DFT results

Crystal  Theory  Remark  Result
isolated W_ad on Cu(100) with a 1/4 ML Cl adlayer  r2SCAN+rVV10  the adatom is metastable, as it's lower once it enters or rearranges the surface; functionals disagree on its spin; the added element's arrangement is assumed  minimum adatom–Cl distance in the ground-state adsorption geometry 2.40 Å; adatom height at the lowest-energy site, relative to the outermost atom of the clean surface 0.32 Å; q_Bader at the most stable adsorption site 1.36 e; abs(m_s) of the adatom from Hirshfeld partitioning, lowest-energy adsorption site 1.82 μB
adsorbed Na monomer on fully Cl-capped Si(111) (one Cl per topmost Si)  r2SCAN+rVV10  may depend on the cell and k-mesh  nearest-neighbor Cl distance at the saddle point of the minimum-barrier hop 2.54 Å; h_TS of the easiest hop (zero at the clean surface's outermost atom) 1.05 Å; adatom spin moment magnitude (Hirshfeld) at the lowest-barrier hopping saddle point 0.00 μB